First-principles data

Crystal, Symmetry, System, Functional, Result
orthorhombic NiB, "Cmcm, #63", uniaxial [001] strain of -1.5%, PET-MAD-S 1.6 (machine-learned potential), lowest optical phonon frequency at Γ (imaginary shown as negative) 191.2 cm⁻¹
orthorhombic ordered Mg₀.₅Cd₀.₅F₂, "Cmmm, #65", ε_biax = +1.5% in the (010) plane, LDA, lowest optical phonon frequency at Γ (imaginary shown as negative) 38.76 cm⁻¹
monoclinic Sr₂HfSnO₆, "C2/m, #12", under 4 GPa pressure, PBEsol, lowest optical phonon frequency at Γ (imaginary shown as negative) 77.24 cm⁻¹; direction-averaged optical dielectric constant 4.245; mean long-wavelength refractive index 2.060
NaY2CuS4, Cmcm, -, PET-MAD-S 1.6 (machine-learned potential), lowest optical phonon frequency at Γ (imaginary shown as negative) 35.88 cm⁻¹
tetragonal ordered AlAs₀.₅Sb₀.₅, "P4̄m2, #115", lattice parameters set to Ga₂AsSb values, PBEsol, lowest optical phonon frequency at Γ (imaginary shown as negative) 72.83 cm⁻¹
CdI2-type HfSe₂, -, ε_biax = +2% in the (0001) plane, LDA, lowest optical phonon frequency at Γ (imaginary shown as negative) 96.18 cm⁻¹
rutile HfO₂, "P4₂/mnm, #136", -, PBE, lowest optical phonon frequency at Γ (imaginary shown as negative) 90.44 cm⁻¹
LaSc2RuO6, R3, -, MACE-MPA-0+D3(BJ) (machine-learned potential), lowest optical phonon frequency at Γ (imaginary shown as negative) 99.22 cm⁻¹
orthorhombic BPS₄, "I222, #23", ε_biax = +3.6% in the (001) plane, r2SCAN+D3(BJ), lowest optical phonon frequency at Γ (imaginary shown as negative) 80.46 cm⁻¹
monoclinic ordered Zr₀.₅Hf₀.₅O₂, "P2/c, #13", lattice parameters set to ZrTiO₄ values, PET-MAD-S 1.6 (machine-learned potential), lowest optical phonon frequency at Γ (imaginary shown as negative) -111.8 cm⁻¹
rhombohedral SrSnO₃, "R3̄, #148", lattice parameters set to CdSnO₃ values, PBEsol, lowest optical phonon frequency at Γ (imaginary shown as negative) 148.6 cm⁻¹; direction-averaged optical dielectric constant 3.878; mean long-wavelength refractive index 1.969; double refraction (ne − no) -0.081
rhombohedral LaCuNCl, "R3m, #160", under 1.5 GPa pressure, PBE, lowest optical phonon frequency at Γ (imaginary shown as negative) 94.55 cm⁻¹; direction-averaged optical dielectric constant 5.340
monoclinic ordered ZnSe₀.₇₅Te₀.₂₅, "Cm, #8", -, Stillinger-Weber (force field), lowest optical phonon frequency at Γ (imaginary shown as negative) 77.54 cm⁻¹
BaCaNb2O6, P4/mmm, -, MACE-MPA-0 (machine-learned potential), lowest optical phonon frequency at Γ (imaginary shown as negative) -120.7 cm⁻¹
tetragonal InAuSb₂, "P4̄m2, #115", -, SevenNet-l3i5 (machine-learned potential), lowest optical phonon frequency at Γ (imaginary shown as negative) 15.62 cm⁻¹
hexagonal BN, "P6̄m2, #187", ε_biax = +2% in the (0001) plane, rev-vdW-DF2, lowest optical phonon frequency at Γ (imaginary shown as negative) 56.16 cm⁻¹
B20 RhSi, "P2₁3, #198", -, MACE-MPA-0 (machine-learned potential), lowest optical phonon frequency at Γ (imaginary shown as negative) 103.9 cm⁻¹
cubic Ag₃Al, "Fm3̄m, #225", -, MACE-MPA-0 (machine-learned potential), lowest optical phonon frequency at Γ (imaginary shown as negative) 108.3 cm⁻¹
tetragonal ordered ZnS₀.₅Se₀.₅, "P4̄m2, #115", "+2% biaxial strain in (001), no Poisson relaxation", PBE, lowest optical phonon frequency at Γ (imaginary shown as negative) 84.29 cm⁻¹; direction-averaged optical dielectric constant 6.717; mean long-wavelength refractive index 2.592
tetragonal RbLaTiO₄, "I4mm, #107", -, PBEsol, lowest optical phonon frequency at Γ (imaginary shown as negative) -61.58 cm⁻¹; direction-averaged optical dielectric constant 4.196
trigonal BiInGa₂O₆, "P3̄m1, #164", -, PBEsol, lowest optical phonon frequency at Γ (imaginary shown as negative) 58.79 cm⁻¹
rhombohedral Sb, R-3m, -1% biaxial strain in the (0001) plane, PBEsol, lowest optical phonon frequency at Γ (imaginary shown as negative) 97.69 cm⁻¹
trigonal Cu₂InGaO₄, "P3̄m1, #164", "uniaxial strain ∥ [11̄00]: +2.4%, transverse dimensions constant", MACE-MPA-0 (machine-learned potential), lowest optical phonon frequency at Γ (imaginary shown as negative) 39.85 cm⁻¹
MgS2, P63/mmc, -, PBE, lowest optical phonon frequency at Γ (imaginary shown as negative) 46.97 cm⁻¹